When monoclinic Mn2Sb2S5 in C2/m is calculated with derived from Berry phases for the Born charges (r2SCAN+rVV10), the mean Born charge of Sb is 5.97 e.